Computed values

formula; symmetry; case; theory; polycrystalline shear wave velocity [km s⁻¹]; Debye temperature ΘD from the average sound velocity [K]; observed
ZnSe; -; (111) biaxial strain, ε = -2%; PBEsol; 2.275; 272.2; unstrained ZnSe (F-43m): transverse speed of sound = 2.46 km/s, Debye temperature = 275 K (low-temperature limit)
BeZn3Te4; P-43m, no. 215; -; PET-OMAD-S (machine-learned potential); 2.200; 244.8; -
wurtzite CdS; P63mc; -; PBEsol; 1.887; 217.2; transverse speed of sound = 1.8 km/s (300 K), Debye temperature = 220 K (wurtzite)
HfTaC2; P4/mmm; -; PBEsol; 3.955; 576.3; -
CuAu-ordered Ga2PAs; P-4m2, no. 115; (001) biaxial strain, ε = +2.25%; PBEsol; 3.154; 371.9; -
B2NP; P-4m2, no. 115; -; PBEsol; 8.092; 1296; -
InAl2PAs2; I-4m2; -; PBEsol; 2.955; 341.8; -
In2SbAs; P-4m2; -; PET-OMAD-S (machine-learned potential); 1.960; 206.5; -
SnSi3O8; Immm, no. 71; -; PBEsol; 5.404; 861.1; -
Pb4TeSe3; Pm-3m, no. 221; -; LDA; 1.897; 204.9; -
SrPd; Cmcm, no. 63; -; PBEsol; 1.835; 205.3; -
Ca2TeSe; P4/mmm, no. 123; -; LDA; 2.688; 294.4; -
Zn2STe; P3m1, no. 156; (0001) biaxial strain, ε = -1%; PBEsol; 2.275; 266.2; -
Al4PAs3; I-42m, no. 121; -; PBEsol; 3.474; 409.1; -
TaNbP2; Pc; -; PET-OMAD-S (machine-learned potential); 3.354; 445.9; -
HfZr2B6; R-3m; -; PET-OMAD-S (machine-learned potential); 5.106; 775.9; -
InAlN2; R-3m, no. 166; (0001) biaxial strain, ε = +1%; PBEsol; 4.373; 657.1; -
Zn3HgS4; P-43m; -; PBEsol; 2.284; 278.0; -
Na2HI; P4/mmm, no. 123; -; PBEsol; 1.967; 216.7; -
Hf2TiB6; R-3m, no. 166; -; PET-OMAD-S (machine-learned potential); 4.839; 751.1; -
KNa3F4; Pm-3m, no. 221; -; PBE; 3.073; 410.2; -
B2NAs; P-4m2, no. 115; (100) biaxial strain, ε = -1%; PBEsol; 6.035; 940.5; -
Y3AgIr2; P-3m1, no. 164; -; PET-OMAD-S (machine-learned potential); 1.952; 239.2; -
Ti2NbB6; R-3m, no. 166; -; PET-OMAD-S (machine-learned potential); 6.492; 1034; -
Cu3AgI4; P-43m, no. 215; -; PBEsol; 1.459; 161.4; -
wurtzite ZnS; P63mc; +2.25% biaxial strain in the (0001) plane; PBEsol; 2.857; 351.1; "unstrained ZnS (cubic, F-43m): Debye temperature = 315 K (300 K); unstrained ZnS (sphalerite, F-43m): transverse speed of sound = 2.56 km/s (mean value for mineral)"
CsRb3Br4; Pm-3m, no. 221; -; PBEsol; 1.362; 130.2; -
InAl2N3; P3m1, no. 156; (0001) biaxial strain, ε = -1.5%; PBEsol; 4.149; 606.9; -
CrW3; Fm-3m, no. 225; -; PET-OMAD-S (machine-learned potential); 2.494; 340.0; -
TaNb3P4; C2, no. 5; -; PBEsol; 3.932; 521.4; -
HfBe; Cmmm, no. 65; -; PBEsol; 2.638; 355.9; -
CuAu-I GaAlAs2; -; -; PBEsol; 3.028; 353.3; -